r2SCAN run on MgPt5As (P4/mmm) finished: highest phonon frequency = 280 cm-1, mean phonon frequency = 145 cm-1, Debye temperature of the mean phonon frequency = 278 K, widest phonon gap = 14 cm-1, zero point energy = 26.9 meV/atom, isochoric specific heat at 298 K = 0.155 J/(g K)
r2SCAN + spin-orbit coupling run on ZrTi2Ni4Sb4 (I-42m) (remark: The undoped crystal's own electrons and holes change the coefficient by 10 μV/K or more up to 10¹⁸ per cm³ at 600 K and up to 10¹⁹ at 900 K, and the second set's often at heavier doping and lower temperature too. Those values, of which some even have their sign reversed, hang on the gap, and on giving electrons and holes the same relaxation time. HSE06 gives these bands a gap of 0.92 eV) finished: undoped conductivity over relaxation time (600 K) = 0.0075 ×10¹⁸ per Ω m s, undoped conductivity over relaxation time (900 K) = 0.18 ×10¹⁸ per Ω m s
r2SCAN+rVV10 run on rock-salt CaSe (Fm3̄m) finished: vibrational free energy (50 K) = 28 meV/atom, vibrational free energy (100 K) = 25 meV/atom, vibrational free energy (200 K) = 5 meV/atom, vibrational free energy (298 K) = -25 meV/atom, vibrational free energy (600 K) = -162 meV/atom, vibrational free energy (1000 K) = -403 meV/atom
r2SCAN run on alpha-BiNbO₄, temperature: 600 K finished: frequency below which heat is carried (50%) = 71 cm-1, frequency below which heat is carried (90%) = 470 cm-1